Calculated properties

* gas-phase negative ion formation via e⁻ + NiPr → (CH₃)₂CN + H⁻, parent molecule: isopropylnitrene: PBE0-D3(BJ)//ωB97X-D3(BJ) (remark: not checked against measurements) thermochemical threshold E_th(0 K) 0.59 eV
* gas-phase ion-pair formation e⁻ + 4-CF3C6H4NH2 → C7H4F3⁺ (SMILES FC(F)(F)c1cc[c]cc1) + NH2⁻ + e⁻, parent molecule: 4-(trifluoromethyl)aniline: ωB97M-V//ωB97X-D3(BJ) (remark: not checked against measurements) thermochemical threshold E_th(0 K) 12.45 eV
* the gas-phase dissociative ionization e⁻ + TiCpF → TiCp⁺ + F + 2 e⁻: ωB97M-V//ωB97X-D3(BJ) (remark: not checked against measurements) thermochemical threshold E_th(0 K) 12.16 eV
* gas-phase dissociative ionization e⁻ + CoCp(PH3) → CoCp⁺ + PH3 + 2 e⁻: PBE0-D3(BJ)//ωB97X-D3(BJ) (remark: not checked against measurements) thermochemical threshold E_th(0 K) 8.25 eV
* gas-phase dissociative ionization e⁻ + Ru(allyl)Cl(CO)3 → Ru(allyl)(CO)3⁺ + Cl + 2 e⁻: PBE0-D3(BJ)//ωB97X-D3(BJ) (remark: not checked against measurements) thermochemical threshold E_th(0 K) 10.22 eV
* gas-phase ion-pair formation e⁻ + ZnCl2(SMe2) → ZnCl2⁻ + Me2S⁺ + e⁻: B2GP-PLYP-D3(BJ)//ωB97X-D3(BJ) (remark: not checked against measurements) thermochemical threshold E_th(0 K) 8.24 eV
* the gas-phase dissociative ionization e⁻ + AlH2Ph → AlH2⁺ + Ph + 2 e⁻: r²SCAN-D4//ωB97X-D3(BJ) (remark: not checked against measurements) thermochemical threshold E_th(0 K) 10.94 eV
* ion-pair production in the gas phase (e + Ru(O)H₂ → Ru(O)H⁺ + H⁻ + e): PBE0-D3(BJ)//ωB97X-D3(BJ) (remark: not checked against measurements; a ground state's spin is unsure) thermochemical threshold E_th(0 K) 11.25 eV